First-principles data

Formula & Space group & System & Method & Remark & Result \\
\hline
Cu & Fm-3m & shear plane (110), shear direction [001], remaining stresses zero & RPBE & - & τ$_{true}$ at shear strain γ = 1.4% 0.99 GPa; τ$_{true}$ at shear strain γ = 3.5% 2.47 GPa; τ$_{true}$ at shear strain γ = 7% 4.88 GPa; τ$_{true}$ at shear strain γ = 10.5% 7.09 GPa; τ$_{true}$ at shear strain γ = 14% 9.01 GPa; τ$_{true}$ at shear strain γ = 17.5% 10.7 GPa \\
AlN & P6$_{3}$mc & ordered alloy with Ga on 1 of 2 Al sites, wurtzite, charge-neutral AlGaN$_{2}$ cell, space group P3m1, Ga occupying entire (0001) planes, (10-10)[-12-10] shear with all other stress components relaxed & r2SCAN meta-GGA & - & τ$_{true}$ at shear strain γ = 21% 19.7 GPa; τ$_{true}$ at shear strain γ = 24.5% 20.6 GPa; τ$_{true}$ at shear strain γ = 28% 20.4 GPa; τ$_{true}$ at shear strain γ = 31.5% 18.8 GPa \\
GaN & P6$_{3}$mc & wurtzite, (10-10)[0001] shear, all other stress components relaxed & DFT (PBEsol) & - & τ$_{true}$ at shear strain γ = 1.4% 1.28 GPa; τ$_{true}$ at shear strain γ = 3.5% 3.19 GPa; τ$_{true}$ at shear strain γ = 7% 6.35 GPa; τ$_{true}$ at shear strain γ = 10.5% 9.47 GPa; τ$_{true}$ at shear strain γ = 14% 12.5 GPa; τ$_{true}$ at shear strain γ = 17.5% 15.4 GPa \\
MgO & Fm-3m & shear plane (111), shear direction [1-10], remaining stresses zero & DFT (PBEsol) & - & τ$_{true}$ at shear strain γ = 1.4% 1.60 GPa; τ$_{true}$ at shear strain γ = 3.5% 3.96 GPa; τ$_{true}$ at shear strain γ = 7% 7.69 GPa; τ$_{true}$ at shear strain γ = 10.5% 11.0 GPa; τ$_{true}$ at shear strain γ = 14% 13.7 GPa \\
MoSi$_{2}$ & I4/mmm & structure type C11b, shear plane (110), shear direction [1-11], hydrostatic tension held at 2 GPa, other stresses relaxed, hydrostatic state taken as zero stress and strain & r2SCAN meta-GGA & - & τ$_{true}$ at shear strain γ = 21% 29.4 GPa; τ$_{true}$ at shear strain γ = 24.5% 30.5 GPa; τ$_{true}$ at shear strain γ = 28% 30.1 GPa; τ$_{true}$ at shear strain γ = 31.5% 27.9 GPa \\
Pd & Fm-3m & shear plane (111), shear direction [11-2], remaining stresses zero & r2SCAN meta-GGA & a lower, probably false magnetic state was set aside & τ$_{true}$ at shear strain γ = 17.5% 1.77 GPa; τ$_{true}$ at shear strain γ = 18.4% 1.81 GPa; τ$_{true}$ at shear strain γ = 19.2% 1.82 GPa; τ$_{true}$ at shear strain γ = 21% 1.81 GPa; τ$_{true}$ at shear strain γ = 24.5% 1.49 GPa \\
Ru & P6$_{3}$/mmc & shear plane (11-22), shear direction [11-2-3], remaining stresses zero & r2SCAN meta-GGA & - & τ$_{true}$ at shear strain γ = 19.2% 23.2 GPa; τ$_{true}$ at shear strain γ = 21% 21.2 GPa \\
NbLiO$_{3}$ & R3c & LiNbO$_{3}$ structure, sheared on the (0001) plane in the [-1100] direction, all other stresses zero & DFT (PBEsol) & - & τ$_{true}$ at shear strain γ = 18.7% 10.2 GPa; τ$_{true}$ at shear strain γ = 21% 10.2 GPa; τ$_{true}$ at shear strain γ = 24.5% 9.96 GPa \\